First-principles data

Compound & Space group & Method & Result & measured \\
\hline
rhombohedral Pt$_3$Y$_4$ & R$\bar{3}$ & r2SCAN meta-GGA & mean atoms-in-molecules (AIM) charge on Y 1.67 e; mean atoms-in-molecules (AIM) charge on Pt -2.23 e & - \\
BaLaPt8B2 & P6/mmm & r2SCAN meta-GGA & bare plasma frequency ω$_{pl}$ 3.72 eV; rms band velocity at the Fermi level 6.10 ×10⁵ m/s; ρ$_0$ × λ 23.5 ×10⁻¹⁶ Ω m²; min. plasma freq. 2.56 eV; largest principal plasma frequency 5.33 eV; resistivity scaling figure of merit ρλ for the best axis 12.2 ×10⁻¹⁶ Ω m² & - \\
triclinic RbGeTaSe$_5$ & P$\bar{1}$ & r²SCAN+rVV10 & ΔE$_f$ -0.8 eV atom⁻¹ & - \\
Mn3O4 & I41/amd & r²SCAN+U & elastic shear modulus 49.5 GPa; E 133 GPa; Poisson's ratio 0.34; ρ$_{calc}$ 4.80 g/cm^3; bulk modulus under hydrostatic loading 140 GPa; universal anisotropy factor A$_U$ 1.1 & density 4.84 g/cm³ (hausmannite, given as specific gravity), bulk modulus 137.4 GPa \\
hexagonal Au$_3$La & P6$_3$/mmc & r2SCAN meta-GGA & Fermi-level DOS including spin-orbit effects 0.40 per eV per atom & - \\
monoclinic RuNb$_6$Ti$_2$ & C2/m & r2SCAN meta-GGA & average volume per atom 17 Å^3/atom & - \\
triclinic CaSb$_3$ & P$\bar{1}$ & r²SCAN+rVV10 & second-order elastic constant C$_{45}$ -6.4 GPa; second-order elastic constant C$_{46}$ -1.8 GPa; second-order elastic constant C$_{56}$ 3.4 GPa & - \\
rhombohedral CuNi$_2$La & R$\bar{3}$m & r2SCAN meta-GGA & N_5d(E$_F$) of La in states/(eV·La atom) 0.65; N_4f(E$_F$) of La in states/(eV·La atom) 0.078; N_3d(E$_F$) of Ni in states/(eV·Ni atom) 0.48; N_3d(E$_F$) of Cu in states/(eV·Cu atom) 0.13 & - \\